Simulation summary

Fe substituting for In (next to 2 As, 1 P and 1 Sb) in In6SbAs2P3 [P31m] (1 in 18) was studied in WC (remark: doubtful: it includes the strain energy of another functional's geometry), where its substitution energy E_sub equals 1.59 eV.
Sn substituting for P (site 4 of 6) in ordered In0.5Ga0.5P [#6] (site fraction 1/12) was studied in DFT (LDA) (remark: doubtful: it includes the strain energy of another functional's geometry), where its substitution energy E_sub equals 1.77 eV.
Within PET-OMAD-S (machine-learned potential), Si substituting for Al in Al2Ga4NP5 [#5] (site fraction 1/6) is found to have a substitution energy E_sub of 0.72 eV.
As substituting for Si in Y2AlSi2 [C2/m] (1 in 14) was studied in PET-OMat-S (machine-learned potential), where its substitution energy E_sub equals -0.53 eV.
Cd substituting for Zn in GaInO4Zn [#160] (site fraction 1/7) was studied in DFT (LDA) (remark: doubtful: it includes the strain energy of another functional's geometry), where its substitution energy E_sub equals 1.24 eV.
Within PET-OMAD-S (machine-learned potential), P substituting for C (next to 3 Ti and 3 Zr) in ZrTi2C3 [P-3m1] (1 in 12) is found to have a substitution energy E_sub of 0.30 eV.
Within DFT-PBEsol, Cd substituting for Li in ilmenite-type LiNbO3 [R-3] (1 in 8) (remark: doubtful: it includes the strain energy of another functional's geometry) is found to have a substitution energy E_sub of 3.54 eV.
Sb substituting for Si (site 1 of 8) in ordered Ge0.2Si0.8 [#8] (site fraction 1/24) was studied in vdW-DF-cx (remark: doubtful: it includes the strain energy of another functional's geometry), where its substitution energy E_sub equals 1.12 eV.
Within revTPSS, Si on a lattice site (site 1 of 2) in graphite (C) [#194] (site fraction 1/36) (remark: doubtful: it includes the strain energy of another functional's geometry) is found to have a substitution energy E_sub of 3.93 eV.
Al substituting for Si in ordered Ge1.5Si1.5N4 [#174] (site fraction 1/6) was studied in SevenNet-l3i5+D3(BJ) (machine-learned potential), where its substitution energy E_sub equals 1.28 eV.
Within DFT (LDA), Al substituting for Si in C2SiTi [#160] (ε_biaxial = -1%, strain plane (0001) in the ordered-cell basis, doping level 1/16) (remark: doubtful: it includes the strain energy of another functional's geometry) is found to have a substitution energy E_sub of 1.44 eV.
Vanadium substituting for Ge in ordered Ge0.5Sn0.5O2 [#65] (site fraction 1/4) was studied in DFT (LDA) (remark: doubtful: it includes the strain energy of another functional's geometry), where its substitution energy E_sub equals -2.06 eV.